DFT results

Crystal  Symmetry  Case  Method  Result
FeCoB  Amm2  +3% uniaxial strain along [100], other dimensions held  DFT (PBE)  nearest-neighbor distance averaged over all atoms 2.110 angstrom; minimum first-shell distance around Fe 2.151 angstrom; d_max from Fe to its first coordination shell 2.741 angstrom
copper gallium tin oxide CuGaSn2O6  R3  -  DFT (PBE)  volumetric mass density 6.531 g/cc; nearest-neighbor distance averaged over all atoms 2.030 angstrom; unit-cell parameter a 5.391 angstrom; c lattice constant 14.14 angstrom; mean Ga-site bond distance (CN = 6) 2.072 angstrom
Mn-Ni-Al compound MnNi3Al2  I4/mmm  I4/mmm ordering, 56% unlike pairs  LAK  net magnetization 0.9 μB/atom
NbTi3Si2Ge2  Pmmm  at a pressure of 5 GPa  DFT (PBEsol)  unit-cell parameter a 3.569 angstrom; lattice parameter b 4.394 angstrom; c lattice constant 7.481 angstrom; volumetric mass density 6.198 g/cc; nearest-neighbor distance averaged over all atoms 2.575 angstrom; minimum first-shell distance around Ti 2.551 angstrom